{"formula": "BaCaSn", "sg": "Pnma", "xc": "r²SCAN", "calculated band gap [eV]": 0.51}
{"formula": "Ni2PbSc2", "sg": "Cmmm, #65", "xc": "r²SCAN", "calculated band gap [eV]": 0.00}